First-principles data

At the hybrid DFT (HSE06) level, HfTi2VO8 [Pm, monoclinic] shows a calculated energy of the lowest unoccupied state relative to the highest occupied state of 2.894 eV and a maximum atom-resolved spin moment of 0.980 μ_B.
According to PBE+D3(BJ), gallium-site iron (site 1 of 4) in delta-gallium selenide (Fe doping level: 12.5%) (remark: doubtful: the moment doesn't fit the electron count, so bands are partly filled on this k-mesh) has a calculated energy of the lowest unoccupied state relative to the highest occupied state of 0.000 eV.
At the DFT (r2SCAN) level, sulfur-site phosphorus (next to 3 Ti) in TiSnS4 [P-3m1, trigonal] (-0.8% biaxial strain in the (0001) plane, 1/16 doping) shows a calculated energy of the lowest unoccupied state relative to the highest occupied state of 0.000 eV.
At the DFT (PBE) level, Sb substituting for Si in Si2GeSn [P-4m2] (1 in 16) shows a calculated energy of the lowest unoccupied state relative to the highest occupied state of 0.000 eV.
According to DFT (PBE), a neutral zirconium-site vacancy in HfZr2Se6 [P-3m1, trigonal] (36-atom host supercell) (remark: doubtful: the moment doesn't fit the electron count, so bands are partly filled on this k-mesh) has a calculated energy of the lowest unoccupied state relative to the highest occupied state of 0.000 eV.
According to hybrid DFT (HSE06), a neutral tellurium-on-tungsten antisite in a sheet of tungsten ditelluride (36-atom host supercell) has a calculated energy of the lowest unoccupied state relative to the highest occupied state of 0.466 eV.
According to DFT (PBE), Sb4Se3Te3 [P-1, triclinic] has a calculated energy of the lowest unoccupied state relative to the highest occupied state of 0.088 eV.
At the DFT (PBEsol) level, a neutral arsenic-on-gallium antisite (site 2 of 5) in Ga5Al3As8 [P3m1, trigonal] (48-atom host supercell) shows a calculated energy of the lowest unoccupied state relative to the highest occupied state of 0.184 eV.
According to RPBE, TaNbSb2 [P1] has a calculated energy of the lowest unoccupied state relative to the highest occupied state of 0.000 eV.
At the PBE0 level, magnesium-site copper in magnesium metasilicate [P-1, triclinic] (sublattice concentration 1/6) shows a calculated energy of the lowest unoccupied state relative to the highest occupied state of 5.112 eV, a net spin magnetisation per cell of 1 μ_B and a maximum atom-resolved spin moment of 0.772 μ_B.
At the DFT (PBEsol) level, tellurium-site antimony (site 4 of 6) in Mg2CdZn3Te6 [P3m1, trigonal] (Sb doping level: 16.7%) shows a calculated energy of the lowest unoccupied state relative to the highest occupied state of 0.000 eV and a calculated width of the largest electronic gap close to EF of 0.233 eV.
At the hybrid DFT (HSE06) level, a neutral carbon vacancy (site 2 of 2) in carbon [R-3m, rhombohedral] (36-atom host supercell) (remark: doubtful: the moment doesn't fit the electron count, so bands are partly filled on this k-mesh) shows a calculated energy of the lowest unoccupied state relative to the highest occupied state of 0.000 eV, a net spin magnetisation per cell of 1 μ_B and a maximum atom-resolved spin moment of 0.106 μ_B.